Calculated properties

Calculations on K6O2ClBr (space group Cmmm, #65) with vdW-DF2 yield a theoretical largest energy gap near the Fermi level of 0.771 eV and a theoretical gap between the highest occupied and lowest unoccupied levels of 0.771 eV.

Calculations on Bi incorporated on the Zr sublattice in a sheet of ZrNbSe4 (1 in 6) with HSE yield a theoretical largest energy gap near the Fermi level of 0.451 eV and a theoretical gap between the highest occupied and lowest unoccupied levels of 0.000 eV.

Calculations on C incorporated on the O sublattice in Ca4IrO6 (space group R-3c, #167) (1 in 24) with r²SCAN0 yield a theoretical largest energy gap near the Fermi level of 1.938 eV, a theoretical gap between the highest occupied and lowest unoccupied levels of 1.462 eV, a cell spin magnetic moment of 2 Bohr magnetons and a maximum local spin moment of 0.597 Bohr magnetons.

Calculations on a neutral Sb interstitial in Ga6PAs2Sb3 (space group Cm, #8) (36-atom cell) with HSE yield a theoretical largest energy gap near the Fermi level of 0.447 eV and a theoretical gap between the highest occupied and lowest unoccupied levels of 0.000 eV.

Calculations on O substituting for N (next to 4 Ga) in Ga4AlN5 (space group Imm2) (1 in 25) with HSE yield a theoretical largest energy gap near the Fermi level of 3.157 eV and a theoretical gap between the highest occupied and lowest unoccupied levels of 0.000 eV. In experiments on Al0.2Ga0.8N (alloy, P63mc), the optical gap is 3.88 eV (film, n-type, on sapphire, from transmission cut-off near 320 nm, nominal composition, optical transmission).

Calculations on P incorporated on the Zn sublattice in sanmartinite (zinc tungstate) (1 in 8) with r²SCAN yield a theoretical largest energy gap near the Fermi level of 1.700 eV and a theoretical gap between the highest occupied and lowest unoccupied levels of 0.554 eV.

With r²SCAN, we obtain for a neutral K-on-Na antisite in CsKNaP (space group P-3m1) (32-atom cell) a theoretical largest energy gap near the Fermi level of 0.632 eV and a theoretical gap between the highest occupied and lowest unoccupied levels of 0.632 eV.

With LAK, we obtain for zinc metasilicate (space group R3m, #160) a theoretical largest energy gap near the Fermi level of 3.127 eV and a theoretical gap between the highest occupied and lowest unoccupied levels of 3.127 eV.